compound, system, theory, remark, result
2-atom cobalt cluster adsorbed on the α-cristobalite SiO2(101) surface bearing 2.4 trimethylsiloxy and 2.4 OH groups per nm², "lowest-energy structure found, unreacted with the surface", r2SCAN+rVV10, "this method missed its lab check; an atom lies within the surface; rests on an intact structure that is metastable against reacting with the surface; the reference is hcp Co, though this method puts fcc lower", ΔE per atom relative to bulk metal 3.15 eV
"bare Ir(100) following chlorine adsorption, 13.6 × 10¹⁴ cm⁻² Cl added", "reaction HCl(g) → Cl(surface) + 1/2 H2(g), in-plane supercell area: 1.18 nm2", RPBE//r2SCAN+rVV10, "r2SCAN+rVV10 missed its lab check; a rebuilt layer, which a real surface needn't reach", mean ΔE_rxn from zero up to this coverage -0.01 eV
a free-standing (101) film of 6 cation layers cut from anatase (I41/amd) TiO2, "2×1 cell, bare, doped with 2 N for O and 1 O vacancy per 39 Å² cell, dopants in the middle layers", one-shot HSE06 on r2SCAN+rVV10 orbitals and geometries, not checked against measurements; one-shot gaps come out too wide in this compound; the k-mesh can miss a band edge, electron affinity referenced to the higher of the slab's two vacuum levels 4.12 eV; electron affinity relative to the lower of the film's two vacuum levels 4.06 eV; calculated energy gap (counting any surface states) 3.6 eV
gaseous LaCl3, name: lanthanum trichloride, binary-encounter-Bethe (BEB) theory on G0W0 levels//ωB97X-D3(BJ), not checked against measurements, maximum total electron-impact ionization cross section 15.9 Å²; electron energy at the peak of the ionisation cross section 66 eV